According to r²SCAN+rVV10//rev-vdW-DF2, Mo(cyclo-CCHCHCHCH)(CH2CHCH2)(CO)2 adsorbed on the Mo(321) surface (remark: the same calculation in rev-vdW-DF2 missed its lab check) has a formation energy referenced to solid Mo and gas-phase CH4, H2O and H2 of 7.52 eV.
According to r²SCAN+rVV10//rev-vdW-DF2, CO-precovered Rh(111) (5.7 CO per nm²) with adsorbed Rh(CH2CHCH2)2 (1.57 nm² surface supercell) (remark: the same calculation in rev-vdW-DF2 missed its lab check on clean surfaces; the slab's lower magnetic state isn't used) has a formation energy, ΔE_form, using solid Rh, CH4 gas and H2 gas as references of 5.05 eV.
At the HSE06 (relaxed in HSE06) level, Cl on O's site in amorphous InGaZnO4 (cooled at 3 K/ps) (at an O site originally bonded to Ga at 1.84 Å, In at 2.06 Å, In at 2.12 Å, Fermi level at the conduction band minimum, against ½Cl2 and ½O2) (remark: a learned potential made the glass; not checked against measurements; one site in one model) shows a formation energy at charge +1 of 2.40 eV.
According to rev-vdW-DF2, CHCHCHC adsorbed on Ru(0001) (remark: this method missed its lab check) has a formation energy referenced to gas-phase CH4 and H2 of 3.01 eV.